DFT results

underdense amorphous InGaZnO4 of density 4.75 g/cm³, Ga atom (bonded to 4 O at 1.80 to 1.94 Å), defect-free, quenched sample 3 by HSE06 on r²SCAN geometries (remark: such values missed their lab check; a learned potential made the glass) => ⁷¹Ga quadrupole coupling constant (C_Q) 27.6 MHz